Calculated properties

| compound | symmetry | case | method | remark | largest local spin magnetic moment μ_spin [Bohr magnetons] |
|---|---|---|---|---|---|
| NiPtO3 | R-3 | (11-20) surface plane, 7.7 Å slab | AM05 | not the ground state | 1.287 |